gold, film, in (111) orientation,, about 12 Å thick, with Fe for the outermost Au by LDA => magnetization M 1.17 μB/atom
TiBrCl [P4/nmm] by TPSS => magnetization M 0.67 μB/atom
Ir2Co3 [No. 71] by BLYP => magnetization M 0.94 μB/atom
dicobalt carbide [No. 58], (100) face, 10.8 Å film by LDA => magnetization M 0.18 μB/atom
YMn6Sn2Ge4 [No. 187] by PBE => magnetization M 0.93 μB/atom
MnFePdNi2Pt3 [Amm2] by PBE => magnetization M 1.20 μB/atom
CoAg [No. 123] by LDA => magnetization M 0.83 μB/atom
chromium tribromide [No. 148] by HSE06 => magnetization M 0.75 μB/atom; vs measured: saturation moment per atom = 0.75 μB (extrapolated to 0 K)
CsMoFeP2 [No. 119] by PBE => magnetization M 0.55 μB/atom
fcc nickel, (111) face, 10.0 Å film by LDA => magnetization M 0.68 μB/atom
Mo2Co2Ni [No. 139] by PBEsol => magnetization M 0.54 μB/atom
VHfS4 [P2/m], sheet, 2 layers by r²SCAN+rVV10 => magnetization M 0.17 μB/atom
CoPdNi [No. 156], (11-20) face, 5.2 Å film by RPBE => magnetization M 0.98 μB/atom
RhNi4 [Immm] by LDA => magnetization M 0.58 μB/atom
CoAgCu [No. 156], (11-20) face, 4.0 Å film by r2SCAN (remark: not the ground state) => magnetization M 0.68 μB/atom
FePtNi [No. 156], (11-20) face, 6.6 Å film by PBEsol => magnetization M 1.32 μB/atom
chromium tantalate [No. 109], (110) face, 9.3 Å film by PBE+U => magnetization M 0.50 μB/atom
Mn3Sn, film, in (0001) orientation,, about 8 Å thick, with Ni for the outermost Mn by PBE => magnetization M 1.18 μB/atom
FePtNi2 [No. 47], (110) face, 8.4 Å film by r2SCAN => magnetization M 1.23 μB/atom
TiCo [Pm-3m], (110) surface, 10.4 Å film by LDA (remark: doubtful) => magnetization M 0.00 μB/atom
Ni2Au [No. 12], (100) face, 19.6 Å film by PBE => magnetization M 0.39 μB/atom
MnFeO2 [No. 141], (001) face, 8.9 Å film by PBE => magnetization M 2.14 μB/atom
Co3Ir [No. 194], (0001) face, 8.2 Å film by r²SCAN+rVV10 => magnetization M 1.71 μB/atom
TiVO4 [No. 30] by PBEsol => magnetization M 0.17 μB/atom